LAK predicts that Te replacing As (site 3 of 4) in In$_6$GaAs$_7$ (P1, #1) (1 in 14) (remark: doubtful: it includes the strain energy of another functional's geometry) has a substitution energy E$_{sub}$ of 0.65 eV.
r²SCAN predicts that Zr replacing Hf (site 1 of 2) in CaHf$_4$S$_8$ (R$\bar{3}$m, #166) (1 in 8) has a density of states N(E) averaged over approximately E$_F$ ± 0.4 eV of 0.318 states/eV per atom.
vdW-DF3-opt2 predicts that Au replacing Ni in Zr$_2$Ti$_3$Ni$_2$ (C2/m, #12) (1 in 8) has a density of states N(E) averaged over approximately E$_F$ ± 0.4 eV of 1.209 states/eV per atom.
r²SCAN gives Sc$_8$BiSb$_3$S$_4$ (Fmm2, #42) a mean bond length at the Bi site for 6-fold coordination of 2.940 Å.
LDA predicts that In replacing Al in ordered Ga$_{0.75}$Al$_{0.25}$N (Fmm2, #42) (1 in 4) (remark: doubtful: it includes the strain energy of another functional's geometry) has a substitution energy E$_{sub}$ of 3.33 eV.
HSE06 predicts that SnHg$_3$Se$_4$(1 0 0) (I$\bar{4}$2m, #121) (6.3 Å film) has a CBM depth below vacuum of 3.81 eV.
HSE06 predicts that Al replacing Hg (site 2 of 2) in Hg$_2$SiS$_4$ (I$\bar{4}$, #82) (1 in 10) has a calculated maximum gap around the Fermi energy of 2.193 eV and a calculated E$_{LUMO}$ − E$_{HOMO}$ of 0.000 eV.
r2SCAN+D3(BJ)-ATM gives CaCuSn(1 0 0) (P4/nmm, #129) (4.4 Å film) a surface energy σ of 0.97 J m⁻².
WC predicts that Ga replacing Ge in perovskite ZnGeO$_3$ (Pnma, #62) (1 in 8) (remark: doubtful: the moment doesn't fit the electron count, so bands are partly filled on this k-mesh) has a M$_{tot}$ per cell of 0.735 μ_B and a largest on-site spin moment of 0.044 μ_B.
MS0 predicts that a neutral missing Sb atom (site 5 of 6) in InAl$_5$Sb$_6$ (Pm, #6) (24-atom cell, from the pure elements) (remark: doubtful: it includes the strain energy of another functional's geometry) has a formation energy of 3.81 eV.
HSE06 predicts that As replacing Bi in Mg$_3$Rh$_3$Bi (R$\bar{3}$m, #166) (1 in 4) has a density of states N(E) averaged over approximately E$_F$ ± 0.4 eV of 0.352 states/eV per atom.
r2SCAN-L predicts that Nb$_2$VC$_2$ (P4/mbm, #127) has an E$_{form}$ of -0.38 eV/atom.
PBEsol predicts that YbNi$_4$As$_2$ (P4$_2$/mnm, #136) has a density of states N(E) averaged over approximately E$_F$ ± 0.4 eV of 1.969 states/eV per atom.
SG4 gives an ultrathin sheet of RhSeI (P2$_1$/m, #11) (2 layers) a calculated energy band gap of 0.87 eV.
LDA predicts that MgZn$_3$SSe$_3$(0 1 0) (Cm, #8) (6.0 Å film) (remark: doubtful: it includes the strain energy of another functional's geometry) has a surface energy σ of 0.61 J m⁻².
PBEsol predicts that SrRhZn(0 1 0) (Pnma, #62) (9.0 Å film) has a calculated energy band gap of 0.00 eV.